Calculated properties

[GGA-PBEsol] monoclinic Co2P2O7 in P21/c, (010) facet, slab thickness = 9.7 Å (remark: not the ground state): magnetic moment = 0.55 μB/atom
[HISS] HfTiVSe6 in Cm, sheet, 1 layer: magnetic moment = 0.17 μB/atom
[r2SCAN+rVV10] tetragonal MnPt7Si2 in I4/mmm, (100) facet, slab thickness = 5.9 Å (remark: not the ground state): magnetic moment = 0.48 μB/atom
[LDA] UAuSn in P63/mmc, (11-20) surface, 5.0 Å film: magnetic moment = 0.98 μB/atom
[GGA-PBEsol] cubic Mn4CuS8 in F-43m, (001) facet, slab thickness = 4.6 Å (remark: not the ground state): magnetic moment = 0.42 μB/atom
[LDA] trigonal MnSeF in P3m1: magnetic moment = 1.33 μB/atom
[HSE] CuNb2O6, (100)-oriented film, around 11 Å in thickness, indices relative to the ordered structure's axes, outermost O exchanged for S: magnetic moment = 0.11 μB/atom
[SOGGA] monoclinic Fe10SnPb in C2/m: magnetic moment = 1.82 μB/atom
[mTASK] β-USi2: magnetic moment = 0.86 μB/atom
[WC] cubic CoSn in Pm-3m: magnetic moment = 0.30 μB/atom
[HSE] tetragonal Co2Pd2Ni in I4mm, (110) facet, slab thickness = 7.4 Å: magnetic moment = 1.11 μB/atom
[GGA-PBEsol] Fe4Al3, (001)-oriented film, ~10 Å slab cut parallel to {100} of the cubic parent structure, with In occupying the outermost Al sites: magnetic moment = 1.19 μB/atom
[LDA] cubic Ti2CrIr in Fm-3m: magnetic moment = 0.15 μB/atom
[r2SCAN+rVV10] trigonal KFeMo2O8 in P-3m1, (10-10) facet, slab thickness = 14.8 Å: magnetic moment = 0.42 μB/atom
[mTASK] monoclinic Zr4Nb2Fe3Zn3 in C2/m: magnetic moment = 0.12 μB/atom
[GGA-PBEsol] tetragonal La2Cr2CSi2 in I4/mmm, (100) facet, slab thickness = 9.9 Å: magnetic moment = 0.23 μB/atom
[HSE] KSmPdO3 in C2/m, (100) surface, 6.3 Å film: magnetic moment = 0.83 μB/atom
[GGA-PBEsol] tetragonal BaSrRu2O6 in I-42m, (100) facet, slab thickness = 5.6 Å: magnetic moment = 0.00 μB/atom
[r²SCAN] monoclinic FeTeO3F in P21/c (remark: not the ground state): magnetic moment = 0.83 μB/atom
[GGA-PBEsol] tetragonal Sc4CoNi3 in P4/mmm, (110) facet, slab thickness = 4.4 Å: magnetic moment = 0.00 μB/atom
[LDA] triclinic HMnCl3 in P-1, ultrathin sheet, 1L nanosheet (remark: not the ground state): magnetic moment = 1.00 μB/atom
[GGA-PBEsol] Fe4Zn3 in I4/mmm, (101) surface, 8.6 Å film: magnetic moment = 1.30 μB/atom
[GGA-PBEsol] rhombohedral Co2NiCu2 in R-3m, (10-11) facet, slab thickness = 8.5 Å: magnetic moment = 0.81 μB/atom
[r²SCAN] PdFeOTe in P4/nmm: magnetic moment = 0.95 μB/atom